DFT results

Crystal; Space group; System; Theory; Surface energy γ [J m⁻²]
hexagonal Re2C; P6_3/mmc; (0001)-oriented surface; DFT-r2SCAN; 3.7